| Formula | Symmetry | Functional | net spin moment [μ_B/atom] |
|---|---|---|---|
| LiSrBi₂Br | Pmmn | r2SCAN+rVV10 | 0.00 |
| Zr₅Sb₄ | P6₃/mcm | DFT (r2SCAN) | 0.00 |
| Li₃Tl₂Pb | P3̄m1 | DFT (r2SCAN) | 0.00 |
| ThSnO₃ | P4/nmm | r2SCAN+rVV10 | 0.00 |
| Bi₈GaB₂₃S₄₈ | P1 | r2SCAN+rVV10 | 0.00 |
| NaBeBO₃ | P6₃/m | DFT (r2SCAN) | 0.00 |
| ScAlCO | R3̄m | hybrid DFT (HSE06) | 0.00 |
| α-GaPO₄ | P3₁21 | DFT (PBEsol) | 0.00 |